At the r²SCAN+rVV10 level, a Co atom (in C11H10Co2O5; bonded to 5 C and Co, and to Al of the surface) of the adsorbed product of the step CCTBA → CO* + C11H10Co2O5* (CCTBA dissociates at its Co-C bond) on bare α-Al$_2$O$_3$ (0001) substrate (at a coverage of 0.73/nm²) (remark: the product may have lower forms) shows a shortest Co-C bond distance of 1.75 angstrom, a largest bonded Co–C distance of 2.06 angstrom, an internuclear distance of the cobalt-cobalt bond of 2.52 angstrom, a d(Co–Al_surf) of 2.65 angstrom and a vertical offset Δz from the highest non-H atom of the pre-adsorption surface of 3.0 angstrom. At the r²SCAN+rVV10 level, a Co atom (bonded to 3 C, and to 2 Si and 2 Ni of the surface) of intact adsorbed CoCp(CO)2 on clean (010) face of orthorhombic NiSi (Pnma, shortest axis b) (at a coverage of 0.89/nm²) (remark: the thin slab distorts; the surface is metastable, as it has a lower form; partly dissociated, with a bond stretched by over 18%) shows a shortest Co-C bond distance of 1.72 angstrom, a largest bonded Co–C distance of 2.32 angstrom, a distance from Co to the nearest surface Si atom of 2.21 angstrom, a d$_{max}$(Co–Si_surf) of 2.24 angstrom, a distance from Co to the nearest surface Ni atom of 2.50 angstrom and a d$_{max}$(Co–Ni_surf) of 2.69 angstrom. At the r²SCAN+rVV10 level, a Co atom (bonded to 3 C and H, and to N of the surface) of intact adsorbed CoCp(CO)2 on bare TiN(100) (coverage 0.86 per nm²) (remark: partly dissociated, with a bond stretched by over 18%) shows a shortest Co-C bond distance of 1.73 angstrom, a largest bonded Co–C distance of 2.28 angstrom, a bond length d(Co-H) of 1.80 angstrom, a d(Co–N_surf) of 1.93 angstrom and a vertical offset Δz from the highest non-H atom of the pre-adsorption surface of 1.8 angstrom.